Calculated properties

At the PBEsol level, a tetragonal BaNi2As2(101) slab (11.6 Å thick) shows a surface energy of 0.77 J m-2.
At the PET-OMat-S (machine-learned potential) level, an ε-FeSi(001) slab (space group No. 198) (8.9 Å thick) shows a surface energy of 2.22 J m-2.
At the PET-OMat-S (machine-learned potential) level, a C54 TiSi2(100) slab (space group No. 70) (4.8 Å thick) shows a surface energy of 1.93 J m-2.
According to PET-MAD-S 1.6 (machine-learned potential), a GeO2(001) slab (space group No. 12) (6.4 Å thick) has a surface energy of 0.41 J m-2.
At the LDA level, a TaNiAl2(100) slab (space group No. 119) (7.6 Å thick) (remark: doubtful: it includes the strain energy of another functional's geometry) shows a surface energy of 2.20 J m-2.
At the SevenNet-l3i5 (machine-learned potential) level, the (100) surface of Sc3In2GaN6 (space group C2/m) (9.7 Å film) shows a surface energy of 1.49 J m-2.
According to PBE, an α-WSi2(100) slab (8.1 Å thick) has a surface energy of 2.66 J m-2.
At the MACE-MPA-0 (machine-learned potential) level, the (001) surface of MnP-type NiSi (space group Pnma) (5.5 Å film) shows a surface energy of 1.81 J m-2.
At the r2SCAN+SOC level, the (10-10) surface of HgZnS2 (space group P63mc) (3.4 Å film) (remark: doubtful: it includes the strain energy of another functional's geometry) shows a surface energy of 0.25 J m-2.
According to r²SCAN, the (11-20) surface of InGaBi2 (space group R-3m) (4.3 Å film) (remark: doubtful: it includes the strain energy of another functional's geometry) has a surface energy of 0.34 J m-2.
According to PBE, the (0001) surface of beta-Si3N4 (space group P63/m) (5.9 Å film) has a surface energy of 2.58 J m-2. Experiment gives Si3N4 (phase not stated) a mean surface energy of 1.8 J/m² (clean powder).
At the PBE level, a TiAl3-type Pd3In(100) slab (space group No. 139) (4.1 Å thick) (remark: doubtful: it includes the strain energy of another functional's geometry) shows a surface energy of 1.27 J m-2.
According to MACE-MPA-0+D3(BJ) (machine-learned potential), an ordered Ga0.5Al0.5N(11-20) slab (space group No. 156) (4.8 Å thick) has a surface energy of 2.30 J m-2.
At the LDA level, the (110) surface of anatase HfO2 (space group I41/amd) (5.7 Å film) (remark: doubtful: it includes the strain energy of another functional's geometry) shows a surface energy of 1.77 J m-2.
At the PET-OMat-S (machine-learned potential) level, an ordered TiGe0.5Si1.5(100) slab (space group No. 5) (6.3 Å thick) shows a surface energy of 1.67 J m-2.
At the r²SCAN level, a TiMoPt2Ni2(010) slab (space group No. 8) (5.5 Å thick) (remark: doubtful: it includes the strain energy of another functional's geometry) shows a surface energy of 2.32 J m-2.
At the PBE level, an ordered Hf0.5Zr0.5C(110) slab (space group No. 123) (9.4 Å thick) shows a surface energy of 1.70 J m-2.
According to PET-OMat-S (machine-learned potential), the (101) surface of GdFe2Sb2 (space group I4/mmm) (3.8 Å film) has a surface energy of 0.65 J m-2.
According to rSCAN, the (110) surface of zinc-blende InSb (space group F-43m) (13.8 Å film) (remark: doubtful: it includes the strain energy of another functional's geometry) has a surface energy of 0.43 J m-2.
At the PBEsol level, the (100) surface of Ge2Si5C (space group I-4) (5.3 Å film) (remark: doubtful: it includes the strain energy of another functional's geometry) shows a surface energy of 1.15 J m-2.
According to r²SCAN, a Ti2CoCu(010) slab (space group No. 11) (9.0 Å thick) (remark: doubtful: it includes the strain energy of another functional's geometry) has a surface energy of 2.20 J m-2.
According to PET-OMat-S (machine-learned potential), the (11-20) surface of CdZnSeTe (space group R3m) (10.5 Å film) has a surface energy of 0.11 J m-2.
At the PET-OMAD-S (machine-learned potential) level, a TiRuSi(001) slab (space group No. 62) (3.6 Å thick) shows a surface energy of 2.33 J m-2.
At the rigid-ion Morse (force field) level, the (001) surface of LiFeO2 (space group I41/amd) (4.1 Å film) shows a surface energy of 2.18 J m-2.